Calculated properties

* Ba₄AsSe₂ (Cmcm), (110) face, 8.7 Å film: HSE12s electron affinity 1.94 eV